Calculated properties

DFT-r2SCAN gives Ag2AuInSn4 [P-3m1] a DOS near EF (about ±0.2 eV) of 0.445 states/eV per atom.